| Compound | Space group | Case | Method | Work function [eV] |
|---|---|---|---|---|
| Fe5Pd7 | #12 | (100)-oriented surface, 19.8 Å film | LDA | 4.47 |